First-principles data

Q: What does r2SCAN on r2SCAN+rVV10 geometries give for the reaction Ge-Se + HCl → Ge-Cl + H-Se of one molecule with one Ge-Se bond in a-GeSe₂ (at a typical Ge–Se–Ge linkage of 102°, breaking bond 2.36 Å, target Ge bonded to 4 Se, leaving Se to 2 Ge) (remark: not checked against measurements; a learned potential made the glass)?
A: The E(pre-reaction complex) − E(empty glass) − E(free molecule) is 0.71 eV.

Q: What does PBE0-D3(BJ)//ωB97X-D3(BJ) give for the gas-phase ion-pair formation e⁻ + NbCl4(OiPr) → NbCl3(OiPr)⁺ + Cl⁻ + e⁻ (remark: not checked against measurements)?
A: The thermodynamic threshold (T = 0 K) is 6.50 eV.

Task: estimate the r2SCAN+rVV10//rev-vdW-DF2 result for ScCp2Cl adsorbed on Al/Sc-terminated Al3Sc(111) precovered with 5.4 C2H5 per nm² (slab area 2.03 × 10⁻¹⁴ cm² per cell) (remark: the same calculation in rev-vdW-DF2 missed its lab check on clean surfaces).
Answer: energy of adsorption (negative = exothermic) -0.77 eV

Task: estimate the HSE06 ΔSCF on r2SCAN+rVV10 geometries result for a Cl atom (in Cl3Si; bonded to Si, and to Zr of the surface; Cl-Si 2.26 Å, Cl-surface Zr 2.66 Å) of the adsorbed product of the step SiCl3* → SiCl2* + Cl* (earlier: Si2Cl6 dissociates at its bond to SiCl3; SiCl3 = trichlorosilyl) on clean m-ZrO₂(1̄11) (areal coverage of 0.75 per square nanometer) (remark: its lab check passed, but had no case like this; the product may have lower forms).
Answer: Cl 2p3/2 binding energy (referenced to the vacuum level of the adsorbate-free surface, calibrated to one measured line) 204.11 eV

Q: What does r2SCAN on HSE06 geometries give for a B_C-S_C pair in 4H-silicon carbide in P6₃mc (4H polytype, charge 0, spin 1/2, on the hexagonal site of C and the quasi-cubic site of C, about C1 symmetry, nucleus: B with 4 Si at 1.87 to 1.92 Å, part of the defect, 4.82 Å from the atom with the most spin) (remark: probably depends on the cell's size)?
A: The ¹¹B nuclear quadrupole coupling eQV_zz/h is -0.19 MHz and the Voronoi spin population of the atom is 0.000 electrons.

Q: What does PW6B95-D3(BJ)//ωB97X-D3(BJ) give for the reaction ZrF₄(g) + SiHCl₃(g) → Zr(SiCl₃)F₃(g) + HF(g) (remark: not checked against measurements; DFT didn't confirm the whole path)?
A: The ΔH_TS (298 K, singlet, step 1 of 2, vs. separated reactants) is 159.8 kJ/mol.

Task: estimate the PBEsol + non-self-consistent spin-orbit coupling on rescaled r2SCAN geometries result for a freestanding 1.88 nm thick membrane with (001) surface orientation, made of IrSi (iridium monosilicide) in Pnma (slab of 24 atomic planes cleaved to leave Si 0.89 Å above the underlying Ir plane on each face, conduction along [100] at 300 K) (remark: not checked against measurements).
Answer: ballistic-limit G/W (chemical potential shift Δμ = -0.2 eV) 4.05 G₀/nm, ballistic-limit G/W (chemical potential shift Δμ = -0.1 eV) 4.55 G₀/nm, ballistic-limit G/W (chemical potential shift Δμ = +0.1 eV) 3.40 G₀/nm and ballistic-limit G/W (chemical potential shift Δμ = +0.2 eV) 3.44 G₀/nm

Task: estimate the rev-vdW-DF2 result for the reaction N2H4* → 2 NH2* on Ru(10-15) precovered with 2.4 Me-amd per nm² (1.69 nm² cell, Me-amd: N,N'-dimethylacetamidinate) (remark: this method missed its lab check on clean surfaces' barriers; any barrier to entering the layer is left out).
Answer: apparent activation barrier, referenced to the gas-phase reactant -1.10 eV

Q: What does r2SCAN on r2SCAN+rVV10 geometries give for a Cl atom (in Cl2Ga; bonded to Ga) of reacted GaCl3 (split into Cl2Ga (on Ir) and Cl (on Ir)) on Ir(111), with a quarter layer of O in fcc hollows (2×2) (coverage 0.98 per nm²) (remark: other products may be lower)?
A: The ground-state QTAIM charge of Cl is -0.51 e, the Q_Bader of Cl (final state, incl. core-hole charge) is 0.09 e and the number of electrons gained by the adsorbate on core-hole formation from Bader analysis, which overestimates the charge transfer is 0.71.

Q: What does rev-vdW-DF2 give for the elementary reaction ZrF₄(ads) + SiCl₃(ads) → ZrF₃(ads) + SiCl₃F(ads) on the Si-terminated (021) surface of ZrSi₂ in the c < a < b setting (remark: further bonds break past the saddle)?
A: The stretched Zr-F bond length in the TS geometry (bond breaking) is 3.20 angstrom, the F-Si separation at the saddle point for the nascent bond is 2.09 angstrom, the TS imaginary mode frequency with a frozen slab (absolute value) is 224 1/cm, the total net Bader charge of the adsorbed species in the TS geometry is -1.15 e and the ZPE(TS) − ZPE(reactant state) is -0.04 eV.

Task: estimate the r²SCAN result for Cu3Sn in Pmmn (D0a structure, axes b < c < a, in shear on (001) along [010], other stresses relaxed).
Answer: normal strain ε_n across the shear plane at γ = 14% -0.8 % and normal strain ε_n across the shear plane at γ = 17.5% -7.2 %

Q: What does PBEsol on HSE06 geometries give for an O_N-Ti_Al pair in AlN (aluminum nitride) (charge +1, spin 1/2, about Cs symmetry, nucleus: Al with 3 N at 1.85 to 1.88 Å and 1 O at 1.93 Å, 3.08 Å from the atom with the most spin) (remark: the isotropic part lacks core polarization)?
A: The isotropic ²⁷Al HFCC is 5.55 MHz and the b(²⁷Al) = (A_∥ − A_iso)/2 is 0.55 MHz.